Simulation summary

crystal & space group & theory & mixing enthalpy with respect to P1 CsRbCd2SbAs and P1 CsKCd2SbAs [meV/atom] \\
\hline
triclinic Cd8Rb3KCs4Sb4As4 & P1 & MACE-MPA-0 (machine-learned potential) & 0.107 \\